Cd2SSe [Cm, no. 8], +4.5% [100]/[010] shear strain | DFT-LDA | hole effective mass (harmonic mean over directions): 0.191 m_e | E(ε) − E(0): 2.480 meV per atom | τ: 0.681 GPa
BiSb (bismuth antimonide) [Fm-3m, no. 225] | DFT-LDA | ρ: 8.948 g cm⁻³ | mean nearest-neighbour (NN) spacing: 3.131 angstrom | lattice parameter along the a axis: 6.262 angstrom | min. NN distance for Bi: 3.131 angstrom [expt.: BiSb (R-3m): density = 8.392 g/cm³ (284.15 K, specific gravity of Bi-Sb alloy)]
Ge2HfSiN4O2 [P1], +2% uniaxial strain along [010] | DFT (PBE) | hole effective mass (harmonic mean over directions): 3.147 m_e | E(ε) − E(0): 2.243 meV per atom | uniaxial stress (+ tensile, − compressive): 2.486 GPa
TiPtNi2Si4 (titanium platinum nickel silicide) [Pm, no. 6] | r2SCAN meta-GGA | volume: 14 A^3/atom